Computed values

## Bi6FeP2O14F2 in C2/c
HSE06 results
computed band gap: 2.01 eV

## RbAgThCl6 in P-31c
r2SCAN+rVV10 results
centre of gravity of the occupied Th 5f states with respect to the top of the valence band: -1.95 eV
3p-projected electron count per Cl site in the occupied bands: 5.4
centre of gravity of the occupied Cl 3p states with respect to the top of the valence band: -2.33 eV

## EuCu2Ge2 in I4/mmm
r2SCAN results
5d-projected electron count per Eu site in the occupied bands: 1.9
centroid of the occupied Eu 5d PDOS (E_F = 0): -3.41 eV
4f-projected electron count per Eu site in the occupied bands: 6.8
centroid of the occupied Eu 4f PDOS (E_F = 0): -0.34 eV
3d-projected electron count per Cu site in the occupied bands: 9.7
centroid of the occupied Cu 3d PDOS (E_F = 0): -3.36 eV

## LaIrSn in P-62m
r2SCAN results
CIELAB lightness L*: 75
CIELAB a*: 3
b* value: -3
C* value in CIELAB color space: 4